Formula	Space group	Case	Functional	Remark	Energy relative to the P-3m1 ordering with 29% unlike pairs [meV/atom]
Ge$_2$Sb$_2$Se$_5$	P-3m1	P-3m1 configuration, 43% heteroatomic pairs	r²SCAN+rVV10	-	11.65
Pb$_2$Bi$_2$S$_5$	P3m1	P3m1 configuration, 36% heteroatomic pairs	SOGGA	doubtful: it includes the strain energy of another functional's geometry	22.07
Sn$_2$In$_2$Te$_5$	P3m1	P3m1 configuration, 36% heteroatomic pairs	LDA	doubtful: it includes the strain energy of another functional's geometry	-3.057
Sn2As2Se5	P-3m1	P-3m1 order with 14% unlike pairs	r²SCAN+rVV10	-	0.203